Simulation summary

We ran DFT (r2SCAN) on hydrogen interstitial (H_i) in amorphous Sn-Zn oxide with Sn:Zn = 1:2 (remark: a learned potential made the glass; not checked against measurements; the RPA puts such levels lower in energy) and found that its sample-to-sample spread (1σ) in the +1/-1 transition level, with each charge at its most stable site and only the hydride form at charge -1 is 0.10 eV.